DFT results

crystal & system & method & largest ∠O–Hf–O [degrees] \\
\hline
gaseous Hf(OMe)4(CO)⁻ & doublet, anion of: carbonyltetramethoxohafnium & ωB97X-D3(BJ) & 163 \\